1. a-InGaZnO₄ at a low density of 4.75 g/cm³, In atom (with a share of the trapped electrons; neighbours O at 2.27, 2.27, 2.29 and 2.40 Å; nearest metal Zn at 2.68 Å; 1.6 Å from the defect) at an O vacancy (charge 0; the missing O was bonded to 1 In and 3 Zn; nearest metals Zn at 1.6 Å, In at 1.6 Å, Zn at 2.3 Å, Zn at 3.0 Å and Zn at 3.1 Å): r2SCAN ΔSCF (remark: not checked against measurements; a learned potential made the glass; includes a lasting rearrangement of the glass) In 3d core-level binding energy shift relative to the In average in the defect-free film -0.17 eV